Computed values

Task: estimate the ωB97M-V//r2SCAN+rVV10 result for MoOCl4 adsorbed on bare amorphous HfO2 (1.19 nm² cell) (remark: not checked against measurements; one patch of a glass that a learned potential made; the adsorbed molecule has a nearly broken bond).
Answer: molecular adsorption energy (negative if bound) -2.96 eV